{"formula": "AuInSe₂", "sg": "P1, #1", "xc": "PET-OMAD-S (machine-learned potential)", "volume [Å³ per atom]": 26}